Calculated properties

low-density non-crystalline InGaZnO4 (mass density 4.75 g/cm³), O atom (bonded to 1 Ga and 2 Zn at 1.83 to 2.02 Å), no defects, quench #5
functional: LAK on r2SCAN geometries
remark: such values missed their lab check; a learned potential made the glass
¹⁷O quadrupolar coupling constant C_Q: 5.02 MHz